{"formula": "Ta at the Σ5 (310)[001] symmetric tilt grain boundary in bcc Mo", "case": "one solute atom per 0.78 nm²", "xc": "RPBE", "remark": "only its sign in r2SCAN was checked against measurements", "free-surface minus interface segregation energy per solute atom (Rice-Wang, negative = embrittling), with the most stable site on either fracture surface [eV]": -0.01}
{"formula": "Mn at the Σ9 symmetric tilt grain boundary with [11̄0] tilt axis and (114) habit plane in fcc Cu", "case": "solute coverage of one atom per 1.08 nm²", "xc": "r2SCAN", "remark": "only its sign was checked against measurements", "free-surface minus interface segregation energy per solute atom (Rice-Wang, negative = embrittling), with the most stable site on either fracture surface [eV]": 0.06, "change in ideal work of separation per area, solute in its most stable free-surface site on either side [J/m^2]": 0.01}
{"formula": "hcp Ru (101̄2)[12̄10] symmetric tilt grain boundary containing Pd", "case": "solute coverage of one atom per 0.69 nm²", "xc": "r2SCAN", "remark": "only its sign was checked against measurements", "free-surface minus interface segregation energy per solute atom (Rice-Wang, negative = embrittling), with the most stable site on either fracture surface [eV]": -0.93, "change in ideal work of separation per area, solute in its most stable free-surface site on either side [J/m^2]": -0.22}